Simulation summary

Task: estimate the LDA result for the (100) surface of YTaGe (P4/nmm) (6.0 Å film).
Answer: density of states N(E) averaged over approximately E_F ± 0.2 eV 1.222 states/eV per atom

Task: estimate the HSE06 result for tetragonal Ta2WO6 (001) (#136) (4.2-Å-thick slab).
Answer: density of states N(E) averaged over approximately E_F ± 0.2 eV 0.574 states/eV per atom

Task: estimate the HISS result for orthorhombic Ta6Cr5Mn (001) (#71) (6.5-Å-thick slab).
Answer: density of states N(E) averaged over approximately E_F ± 0.2 eV 0.587 states/eV per atom and maximum local spin moment 3.358 Bohr magnetons

Q: What does GGA-PBEsol give for orthorhombic Fe3Ni2 (#53)?
A: The density of states N(E) averaged over approximately E_F ± 0.2 eV is 0.948 states/eV per atom, the spin polarization near E_F is -43.80 % and the maximum local spin moment is 2.574 Bohr magnetons.
As measured, Fe0.6Ni0.4 (alloy, Fm-3m) has an ordered moment of 2.44 μB (polycrystal, for Fe, 298 K, disordered, neutron scattering).

Q: What does r²SCAN give for cubic VW (110) (#227) (8.7-Å-thick slab)?
A: The density of states N(E) averaged over approximately E_F ± 0.2 eV is 0.964 states/eV per atom.

Task: estimate the GGA-PBEsol result for a (100) film of Co3Ga (about 7 Å thick).
Answer: density of states N(E) averaged over approximately E_F ± 0.2 eV 1.461 states/eV per atom, spin polarization near E_F -67.77 % and maximum local spin moment 1.803 Bohr magnetons

Task: estimate the r²SCAN result for the (001) surface of TiCoGa2 (Cmcm) (6.2 Å film).
Answer: density of states N(E) averaged over approximately E_F ± 0.2 eV 0.662 states/eV per atom

Task: estimate the r2SCAN+rVV10 result for cubic ZrNiCuAl (110) (#216) (8.6-Å-thick slab).
Answer: density of states N(E) averaged over approximately E_F ± 0.2 eV 0.598 states/eV per atom

Task: estimate the HSE06 result for the (100) surface of Ga6Sn (P4/nbm) (8.6 Å film) (remark: doubtful).
Answer: density of states N(E) averaged over approximately E_F ± 0.2 eV 0.321 states/eV per atom

Q: What does GGA-PBEsol give for a slab model of the (110) surface of Sr2PdCuAs4 (film thickness ~8 Å, plane indexed on the ordered lattice, Ni replacing the outermost Pd atoms)?
A: The density of states N(E) averaged over approximately E_F ± 0.2 eV is 0.447 states/eV per atom.

Q: What does r²SCAN give for tetragonal Ni5Ga2Sb (100) (#139) (3.7-Å-thick slab) (remark: doubtful: the average over energy may be far from the value at the Fermi level itself, and can even change the other way)?
A: The density of states N(E) averaged over approximately E_F ± 0.2 eV is 0.575 states/eV per atom.

Q: What does HSE06 give for a slab model of the (110) surface of AuAg4 (parent-cubic {210} orientation, thickness of about 9 Å, with replacement of the outermost silver by palladium) (remark: doubtful)?
A: The density of states N(E) averaged over approximately E_F ± 0.2 eV is 0.254 states/eV per atom.

Task: estimate the r2SCAN+SOC result for rhombohedral Rh3Cu (11-20) (#166) (5.3-Å-thick slab).
Answer: density of states N(E) averaged over approximately E_F ± 0.2 eV 1.762 states/eV per atom

Q: What does HISS give for monoclinic La4GaSb (100) (#15) (8.2-Å-thick slab)?
A: The density of states N(E) averaged over approximately E_F ± 0.2 eV is 1.012 states/eV per atom.

Q: What does r2SCAN+SOC give for cubic HfPo (#225)?
A: The density of states N(E) averaged over approximately E_F ± 0.2 eV is 1.024 states/eV per atom and the mean magnitude of the group velocity on the Fermi surface is 4.842 10⁵ m/s.

Q: What does HSE06 give for tetragonal Sc3Mo4 (101) (#139) (9.4-Å-thick slab)?
A: The density of states N(E) averaged over approximately E_F ± 0.2 eV is 0.739 states/eV per atom.

Q: What does GGA-PBEsol give for cubic MnAu2Ga (110) (#225) (8.9-Å-thick slab)?
A: The density of states N(E) averaged over approximately E_F ± 0.2 eV is 0.474 states/eV per atom, the spin polarization near E_F is -25.52 % and the maximum local spin moment is 4.171 Bohr magnetons.

Task: estimate the HSE06 result for hexagonal La3RhIn3Sn2 (10-10) (#189) (6.6-Å-thick slab).
Answer: density of states N(E) averaged over approximately E_F ± 0.2 eV 0.440 states/eV per atom

Q: What does HSE06 give for the (11-20) surface of Au3Ag3In2 (P3m1) (5.9 Å film) (remark: doubtful)?
A: The density of states N(E) averaged over approximately E_F ± 0.2 eV is 0.370 states/eV per atom.

Q: What does LDA give for tetragonal trititanium aluminide (100) (#139) (3.9-Å-thick slab)?
A: The density of states N(E) averaged over approximately E_F ± 0.2 eV is 1.479 states/eV per atom.

Task: estimate the HSE06 result for Sc2ZrGa2 (P4/mbm).
Answer: density of states N(E) averaged over approximately E_F ± 0.2 eV 0.927 states/eV per atom

Q: What does r2SCAN+SOC give for tetragonal Mg2Y3Ag (110) (#123) (10.4-Å-thick slab)?
A: The density of states N(E) averaged over approximately E_F ± 0.2 eV is 1.046 states/eV per atom.

Q: What does vdW-DF-cx give for tetragonal ScZr4Ru5 (110) (#123) (6.8-Å-thick slab)?
A: The density of states N(E) averaged over approximately E_F ± 0.2 eV is 1.022 states/eV per atom.

Task: estimate the GGA-PBEsol result for the (100) surface of Ta2RuPt (I4/mmm) (8.1 Å film).
Answer: density of states N(E) averaged over approximately E_F ± 0.2 eV 1.038 states/eV per atom

Q: What does r2SCAN+SOC give for tetragonal Pt2AgGa2 (#127)?
A: The density of states N(E) averaged over approximately E_F ± 0.2 eV is 0.203 states/eV per atom.

Q: What does HSE06 give for a slab model of the (100) surface of Mo2CoB2 (t ≈ 11 Å, outermost Co atoms replaced with Ni)?
A: The density of states N(E) averaged over approximately E_F ± 0.2 eV is 0.417 states/eV per atom.

Task: estimate the HSE06 result for L12-ordered CoPt3 (111) (11.1-Å-thick slab).
Answer: density of states N(E) averaged over approximately E_F ± 0.2 eV 0.556 states/eV per atom, spin polarization near E_F -7.23 % and maximum local spin moment 2.542 Bohr magnetons

Q: What does HSE06 give for monoclinic Hf3CoGa3 (100) (#12) (9.3-Å-thick slab)?
A: The density of states N(E) averaged over approximately E_F ± 0.2 eV is 0.477 states/eV per atom.

Task: estimate the r2SCAN+rVV10 result for tetragonal Y5NiAu4 (110) (#123) (9.9-Å-thick slab).
Answer: density of states N(E) averaged over approximately E_F ± 0.2 eV 0.809 states/eV per atom

Task: estimate the HISS result for trigonal Sn3Ge4C (#156).
Answer: density of states N(E) averaged over approximately E_F ± 0.2 eV 0.063 states/eV per atom

Q: What does r2SCAN+rVV10 give for orthorhombic lithium ozonide (100) (#44) (8.2-Å-thick slab)?
A: The density of states N(E) averaged over approximately E_F ± 0.2 eV is 0.403 states/eV per atom.

Task: estimate the r²SCAN result for hexagonal Ni2Cu3Al3 (#189) (remark: doubtful: the k-mesh, or the interpolation on it, may be too coarse).
Answer: density of states N(E) averaged over approximately E_F ± 0.2 eV 0.278 states/eV per atom